Computed values

DFT (r2SCAN) predicts that NaRhSe₂ [#166] has a ΔEf of -0.84 eV per atom.
vdW-DF predicts that NbCu₂ [#139] has a mean atomic volume of 14.7 Å³/atom.
DFT (r2SCAN) gives MgCdSi₂As₄ [#82] a mean atomic volume of 23.7 Å³/atom.
MACE-MPA-0+D3(BJ) (machine-learned potential) gives As₂Se₃ (arsenic triselenide) [#12] (-1.5% uniaxial strain parallel to [010]) a strain energy of 1.066 meV/atom and a uniaxial normal stress (compression negative) of -0.942 GPa.
SOGGA gives Zr₂AgGa [#123] (remark: without LO-TO splitting) a highest-frequency Γ mode without LO–TO splitting of 221 1/cm.
PET-OMAD-S (machine-learned potential) gives CuTlSe₂ [#115] a Voigt–Reuss–Hill shear modulus of 19.35 GPa, a Young's modulus (Voigt–Reuss–Hill average) of 52.04 GPa, an elastic modulus C11 of 87.94 GPa, an elastic modulus C12 of 32.05 GPa, an elastic modulus C13 of 48.90 GPa and an elastic modulus C33 of 67.65 GPa.
r²SCAN+D3(BJ)-ATM gives Au₄O₃ [#141] a ΔEf of 0.07 eV per atom.
N12 predicts that InAl₃B₂Sb₆ [#156] has a ΔEf of 0.29 eV per atom.
DFT-PBEsol gives HfO2 [C2/m] a theoretical smallest direct gap of 5.170 eV. When HfO2 (phase not stated) is measured, the smallest direct gap is 5.9 eV.
DFT-PBEsol predicts that Mo₄Rh₃Pt [#42] has a ΔEf of -0.27 eV per atom.
DFT (r2SCAN) gives TiNi₂Al₃ [#164] a ΔEf of -0.52 eV per atom.
PET-OMAD-S (machine-learned potential) predicts that Ba2AuN [R3m] has an elastic modulus C44 of 22.03 GPa, a ν_VRH of 0.316, a polycrystalline longitudinal sound velocity of 2.913 km s⁻¹, an isotropic aggregate VS of 1.512 km s⁻¹ and a Debye characteristic temperature from elastic data of 167.8 K.